Task: estimate the detailed balance with unit sticking on rev-vdW-DF2 result for MoO$_{2}$F$_{2}$(ads) on Mo(110) (remark: this method missed its lab check on binding energies).
Answer: log10 of the desorption rate constant in s⁻¹ (200 °C) -24.8, log10 of the desorption rate constant in s⁻¹ (300 °C) -17.4 and log10 of the desorption rate constant in s⁻¹ (400 °C) -12.2